Simulation summary

With r²SCAN, we obtain for In2Cu4TiMg (P4/mmm) a D(E) averaged from about 0.4 eV below to about 0.4 eV above EF of 0.336 states/eV per atom.
With HSE, we obtain for a Bi substitutional on Ti (BiTi) in Ni4Ti3 (R-3) (1 in 12) (remark: doubtful: the cells may differ in a second way, such as a distortion that only some of them made, so their differences needn't come from the stated change) a D(E) averaged from about 0.4 eV below to about 0.4 eV above EF of 0.419 states/eV per atom.
Calculations on a neutral H interstitial (H_i) in GaAu4Ba2Ge3 (P-4m2) (30-atom cell) with HSE (remark: doubtful: the average over energy may be far from the value at the Fermi level itself, and can even change the other way) yield a D(E) averaged from about 0.4 eV below to about 0.4 eV above EF of 0.372 states/eV per atom.
With vdW-DF3-opt1, we obtain for Ni2Rh4Ti2B (I4/mmm) a D(E) averaged from about 0.4 eV below to about 0.4 eV above EF of 0.561 states/eV per atom.
Calculations on Sc2NO (R-3m) with HSE yield a D(E) averaged from about 0.4 eV below to about 0.4 eV above EF of 0.214 states/eV per atom.
Calculations on a neutral missing Sr atom (VSr) in ordered Sr0.25Ca0.75Ag (Pmm2) (32-atom cell) with r2SCAN+SOC yield a D(E) averaged from about 0.4 eV below to about 0.4 eV above EF of 0.522 states/eV per atom.
With GGA-PBEsol, we obtain for a neutral missing Ni atom (VNi) in NiRh5Ta2 (Pbam) (32-atom cell) a D(E) averaged from about 0.4 eV below to about 0.4 eV above EF of 0.667 states/eV per atom.
With HSE06+D3(BJ), we obtain for an In substitutional on Sn (InSn) (site 2 of 4) in ordered SnS1.75Te0.25 (Pm) (25% In) (remark: doubtful: the average over energy may be far from the value at the Fermi level itself, and can even change the other way) a D(E) averaged from about 0.4 eV below to about 0.4 eV above EF of 0.188 states/eV per atom.
With HISS, we obtain for an Au substitutional on Zn (AuZn) in Al2ZnPtCa (I4mm) (1 in 9) a D(E) averaged from about 0.4 eV below to about 0.4 eV above EF of 0.406 states/eV per atom.
Calculations on a neutral missing Nb atom (VNb) in AlCoMo3Nb3 (R3) (32-atom cell) with GGA-PBEsol yield a D(E) averaged from about 0.4 eV below to about 0.4 eV above EF of 1.035 states/eV per atom, a spin polarisation of the electronic states near the Fermi level of 0.69 %, a total spin moment per cell of 4.251 μB and a maximum atom-resolved spin moment of 0.945 μB.
Calculations on Pt3Zn5V (Imm2) with HSE yield a D(E) averaged from about 0.4 eV below to about 0.4 eV above EF of 0.277 states/eV per atom, a spin polarisation of the electronic states near the Fermi level of -2.51 % and a maximum atom-resolved spin moment of 2.332 μB.
Calculations on InCrHf2 (P4/mmm) with GGA-PBEsol yield a D(E) averaged from about 0.4 eV below to about 0.4 eV above EF of 0.751 states/eV per atom.
With GGA-PBEsol, we obtain for Ge substituting for Ga in Zr2InGa2 (P4/mbm) (1 in 12) a D(E) averaged from about 0.4 eV below to about 0.4 eV above EF of 0.513 states/eV per atom.
Calculations on Ni7Ir3 (C2/m) with mBEEF yield a D(E) averaged from about 0.4 eV below to about 0.4 eV above EF of 1.503 states/eV per atom.
Calculations on half-Heusler BiNiZr with r²SCAN yield a D(E) averaged from about 0.4 eV below to about 0.4 eV above EF of 0.618 states/eV per atom.
With v2-sregTM, we obtain for a Se substitutional on S (SeS) (site 1 of 2) in Zr3S2Te4 (P3m1) (12.5% Se) (remark: doubtful: the k-mesh, or the interpolation on it, may be too coarse) a D(E) averaged from about 0.4 eV below to about 0.4 eV above EF of 0.243 states/eV per atom.
With GGA-PBEsol, we obtain for Ni substituting for Pd in Pd2AgSn (Fm-3m) (6.25% Ni) a D(E) averaged from about 0.4 eV below to about 0.4 eV above EF of 0.384 states/eV per atom.
With GGA-PBEsol, we obtain for a Cd substitutional on In (CdIn) (site 3 of 3) in In3AuSr2 (Cm) (1 in 12) a D(E) averaged from about 0.4 eV below to about 0.4 eV above EF of 0.476 states/eV per atom.
Calculations on Zr3Ti2O5 (C2/m) with OFR2 (remark: doubtful: the average over energy may be far from the value at the Fermi level itself, and can even change the other way) yield a D(E) averaged from about 0.4 eV below to about 0.4 eV above EF of 0.420 states/eV per atom.
With DFT-LDA, we obtain for a neutral O interstitial (O_i) in InTi2 (P63/mmc) (36-atom cell) a D(E) averaged from about 0.4 eV below to about 0.4 eV above EF of 1.220 states/eV per atom.
Calculations on a neutral Nb antisite on the Zr site (NbZr) in NbZrB2 (Amm2) (28-atom cell) with GGA-PBEsol yield a D(E) averaged from about 0.4 eV below to about 0.4 eV above EF of 0.393 states/eV per atom.
Calculations on a Sn substitutional on vanadium (Sn_V) in trivanadium tetrasulfide (P63/m) (1 in 12) with rMS-RPBEl yield a D(E) averaged from about 0.4 eV below to about 0.4 eV above EF of 0.482 states/eV per atom.
Calculations on a neutral C interstitial (C_i) in ordered Ge1.5Si3.5C (P3m1) (36-atom cell) with GFN1-xTB (tight binding) (remark: doubtful: the cells may differ in a second way, such as a distortion that only some of them made, so their differences needn't come from the stated change) yield a D(E) averaged from about 0.4 eV below to about 0.4 eV above EF of 0.191 states/eV per atom.
Calculations on GaZr2Hf2Si (C2) with WC yield a D(E) averaged from about 0.4 eV below to about 0.4 eV above EF of 0.839 states/eV per atom.
With GGA-PBEsol, we obtain for a Ti substitutional on Nb (TiNb) (next to 8 Nb) in RuNb3 (P4/mmm) (1 in 24) a D(E) averaged from about 0.4 eV below to about 0.4 eV above EF of 0.653 states/eV per atom.
With HSE, we obtain for InRuZr6Si (P-6) a D(E) averaged from about 0.4 eV below to about 0.4 eV above EF of 0.846 states/eV per atom, a Hill shear modulus of 48.80 GPa, a VRH Young's modulus of 128.1 GPa, a frequency of the highest optical mode at Γ in the computed cell of 304.0 1/cm, a ΔE_mix vs. P-62m Zr6RuSi2 and P-62m Zr6RuIn2 of -8.480 meV atom⁻¹ and a polycrystalline Poisson's ratio ν (Hill average) of 0.312.
With HSE, we obtain for a neutral missing Ca atom (Va_Ca) in Ir3VCa2 (P63/mmc) (36-atom cell) a D(E) averaged from about 0.4 eV below to about 0.4 eV above EF of 0.543 states/eV per atom.
Calculations on Ga2PdRu (Fm-3m) with MS0 yield a D(E) averaged from about 0.4 eV below to about 0.4 eV above EF of 0.425 states/eV per atom.
Calculations on a Pb substitutional on Sn (Pb_Sn) in Pt2SnVSe8 (P2/m) (1 in 4) with r2SCAN+rVV10 (remark: doubtful: the cells may differ in a second way, such as a distortion that only some of them made, so their differences needn't come from the stated change) yield a D(E) averaged from about 0.4 eV below to about 0.4 eV above EF of 0.326 states/eV per atom, a spin polarisation of the electronic states near the Fermi level of 35.73 %, a total spin moment per cell of 4.174 μB and a maximum atom-resolved spin moment of 1.407 μB.
With HSE, we obtain for a neutral In antisite on the Au site (InAu) (next to 1 Au, 1 In and 6 Sn) in Sn3InAu2 (P-6m2) (36-atom cell) a D(E) averaged from about 0.4 eV below to about 0.4 eV above EF of 0.370 states/eV per atom.
With HSE, we obtain for a Br substitutional on Se (BrSe) (site 2 of 2) in La8GeSe4S3 (R-3m) (25% Br) a D(E) averaged from about 0.4 eV below to about 0.4 eV above EF of 0.328 states/eV per atom.
With optB88-vdW, we obtain for a Hf substitutional on Fe (HfFe) in B2 iron monosilicide (1 in 16) a D(E) averaged from about 0.4 eV below to about 0.4 eV above EF of 0.548 states/eV per atom, a spin polarisation of the electronic states near the Fermi level of 9.45 %, a total spin moment per cell of 1.901 μB and a maximum atom-resolved spin moment of 0.266 μB.